r²SCAN+rVV10 gives rhombohedral elemental bismuth a mass density of 9.74 g/cc, an energy relative to competing phases of 0 meV/atom, an E<sub>coh</sub> of 2.52 eV atom⁻¹ and a density of states at the Fermi energy of 0.08 per eV per atom. When it is measured, the density is 9.8 g/cm³ (rhombohedral, 298 K) and the cohesive energy is 2.15 eV per atom (0 K).

DFT-r2SCAN gives Sr<sub>4</sub>O<sub>2</sub>(SO<sub>4</sub>)S [P2<sub>1</sub>, monoclinic] a mass density of 3.80 g/cc, an energy relative to competing phases of 136 meV/atom and an E<sub>coh</sub> of 4.99 eV atom⁻¹.

DFT-r2SCAN gives MnCoAl<sub>2</sub> [P4/mmm, tetragonal] a mass density of 5.59 g/cc, an energy relative to competing phases of 15 meV/atom and a density of states at the Fermi energy of 0.34 per eV per atom.

r²SCAN+rVV10 gives PtGa2SiS6 [P-1] a mass density of 4.35 g/cc, an energy relative to competing phases of 34 meV/atom and an E<sub>coh</sub> of 4.25 eV atom⁻¹.

DFT-r2SCAN gives CaNb<sub>4</sub>Pd<sub>2</sub> [I4/mmm, tetragonal] a mass density of 8.01 g/cc, an energy relative to competing phases of 49 meV/atom, an E<sub>coh</sub> of 5.41 eV atom⁻¹ and a density of states at the Fermi energy of 0.85 per eV per atom.

DFT-r2SCAN gives Cs<sub>3</sub>MgInSn<sub>3</sub> [P2<sub>1</sub>2<sub>1</sub>2<sub>1</sub>, orthorhombic] a mass density of 3.98 g/cc, an energy relative to competing phases of 43 meV/atom and an E<sub>coh</sub> of 2.30 eV atom⁻¹.

r²SCAN+rVV10 gives La<sub>2</sub>PtO<sub>5</sub> [C2/m, monoclinic] a mass density of 7.50 g/cc, an energy relative to competing phases of 5 meV/atom and an E<sub>coh</sub> of 6.27 eV atom⁻¹.

DFT-r2SCAN predicts that CaAl2O4 [P63] has a mass density of 2.94 g/cc, an energy relative to competing phases of 20 meV/atom and an E<sub>coh</sub> of 6.25 eV atom⁻¹. As measured, CaAl2O4 (orthorhombic) has a density of 2.98 g/cm³ (single crystal).

r²SCAN+rVV10 predicts that Al<sub>5</sub>BiP<sub>4</sub> [Pmm2, orthorhombic] (spin-restricted) has a mass density of 3.58 g/cc, an E<sub>coh</sub> of 4.06 eV atom⁻¹ and a density of states at the Fermi energy of 0.111 per eV per atom.

DFT-r2SCAN predicts that SrMo<sub>2</sub>O<sub>6</sub> [P2<sub>1</sub>/c, monoclinic] has a mass density of 4.90 g/cc, an energy relative to competing phases of 117 meV/atom and an E<sub>coh</sub> of 5.78 eV atom⁻¹.

r²SCAN+U predicts that SrCaCrTiO<sub>6</sub> [Pc, monoclinic] has a mass density of 4.78 g/cc and an energy relative to competing phases of 47 meV/atom.

DFT-r2SCAN gives LaYCo4B4 [P4/mmm] a mass density of 6.75 g/cc, an energy relative to competing phases of 1 meV/atom, an E<sub>coh</sub> of 5.65 eV atom⁻¹ and a density of states at the Fermi energy of 0.39 per eV per atom.